First-principles data

An O atom (bonded to 1 In, 1 Ga and 2 Zn; 3.39 Å from the defect) at an O vacancy holding two H (charge 0; as two H on metals; the missing O was bonded to 1 Ga and 2 Zn; nearest metals Ga at 1.8 Å, Zn at 2.0 Å, Zn at 2.8 Å, In at 2.9 Å and Ga at 3.7 Å) in low-density amorphous structure of InGaZnO4 at 4.75 grams per cubic centimetre was studied in HSE06 on r²SCAN geometries (remark: such values missed their lab check; a learned potential made the glass), where its quadrupole coupling C_Q of ¹⁷O equals 2.93 MHz.